Calculated properties

C4H6AgF6N2Sb (P2_1/c, monoclinic) was studied in r²SCAN+rVV10, where its E_hull equals 222 meV atom⁻¹, its atomisation energy per atom equals 4.23 eV/atom, its ρ equals 2.94 g/cm^3 and its ΔEf with SOC equals -0.944 eV/atom.

La5Ir4Sn10 (P4/mbm, tetragonal) was studied in r²SCAN, where its La 5d electron count per atom (filled states) equals 2.2, its La 5d-band center vs. EF (occupied states) equals -2.32 eV, its La 4f electron count per atom (filled states) equals 0.2, its La 4f-band center vs. EF (occupied states) equals -1.51 eV, its Ir 5d electron count per atom (filled states) equals 8.1 and its Ir 5d-band center vs. EF (occupied states) equals -2.54 eV.

epsilon-FeO(OH) (Pmn21) was studied in r²SCAN+U, where its mean Bader atomic volume of iron equals 7.7 Å3, its mean Bader atomic volume of oxygen equals 12.2 Å3 and its mean Bader atomic volume of hydrogen equals 1.3 Å3.

Within r²SCAN, Ta4Cr3Fe (Pmmm, orthorhombic) is found to have a partial DOS of Ta 5d states at EF per eV and Ta atom of 0.33, a partial DOS of Cr 3d states at EF per eV and Cr atom of 0.80 and a partial DOS of Fe 3d states at EF per eV and Fe atom of 0.39.